DFT results

Task: estimate the PBEsol with spin-orbit coupling, self-consistent result for FeW2B2 in P4/mbm.
Answer: magnetic anisotropy constant K (PBEsol, self-consistent) -3.11 MJ/m³ and MAE per magnetic atom (PBEsol, self-consistent) -1.02 meV